compound; system; functional; remark; ΔEf(added O), O2 reference at 0 K, uncorrected [eV]
a shorted capacitor of polar (Pca21) Hf0.5Zr0.5O2 (001) between Ti-ended TiN(111) electrodes; 8 cation planes thick, ordered alloy, rock-salt TiN strained to fit the film, abrupt single-domain model, polarization counted from cubic fluorite, polarized from bottom to top, with one added O atom between cation planes 3 and 4 from the bottom, one per 79 Å², neutral cell; PBEsol with a finer k-mesh on r2SCAN+rVV10 geometries; "not checked against measurements; the film became distorted at an interface"; -2.78